* reaction SiH(NH$_2$)$_3$(g) + e⁻ → Si(NH$_2$)$_3$⁻(g) + H(g): ωB97M-V//ωB97X-D3(BJ) (remark: not checked against measurements) minimum energy thermochemically required for the reaction at 0 K 3.28 eV
* clean Cu(111), F atom (bonded to Ge, and to Cu of the surface; F-Ge 1.82 Å, F-surface Cu 2.11 Å) of intact adsorbed GeF4, surface concentration Γ = 1.14 nm⁻²: r²SCAN+rVV10 (remark: at best metastable, as a reacted form is lower) height along the surface normal, measured from the adsorbate-free slab's topmost heavy atom 2.1 Å
* cleavage of iodine from surface-bound SiBr$_2$I, with SiBr$_2$ and I both staying adsorbed, on Mo$_3$Si(110) terminated by silicon: RPBE//rev-vdW-DF2 activation energy (E$_a$) relative to the adsorbed reactant state 0.15 eV
* the gas-phase dissociative electron attachment e⁻ + NiCl2(C2H4) → NiCl2⁻ + C2H4: CCSD(T)//ωB97X-D3(BJ) (remark: not checked against measurements) minimum energy thermochemically required for the reaction at 0 K -2.40 eV
* Nb (Im$\bar{3}$m), (112) coherent twin boundary, after in-plane rigid-body translation from the ideal structure, 3% compressive strain normal to the plane, including work against the constant stress: PBEsol on r²SCAN geometries (remark: not checked against measurements) fault energy per unit area 285 mJ/m²
* beta-Ga2O3 (C2/m), Ni on Ga's site, charge 0, spin 1/2, on the Ga site with 6 O at a mean 2.00 Å, about C1 symmetry, nucleus: O with 2 Ga at 1.81 to 1.90 Å and 1 Ni at 2.03 Å, 2.03 Å from the atom with the most spin: PBEsol on HSE06 geometries isotropic part of the ¹⁷O hyperfine tensor -64.9 MHz, ¹⁷O axial hyperfine parameter b with A∥ = a + 2b -19.6 MHz, ¹⁷O C$_Q$ 5.28 MHz, spin density integrated over the atom's Voronoi cell 0.124 electrons
* LiPd (P-6m2): r2SCAN (remark: not checked against measurements) a-axis Drude plasma energy squared 52.5 eV², ħ²ω_p² (Drude, E ∥ c) 12.1 eV²
* zinc blende GaN with B on 2.08% of the cation sites, stress-free, one quasi-random Ga47BN48 cell: HSE06 on r²SCAN+rVV10 geometries (remark: not checked against measurements) ΔE$_{VBM}$ with respect to the wurtzite phase (aligned at anion sites) 0.00 eV, CBM offset from the wurtzite phase with alignment at the anions -0.19 eV